[r²SCAN+U] GdTiB₂O₆ in P-1: bulk modulus B0 = 162 GPa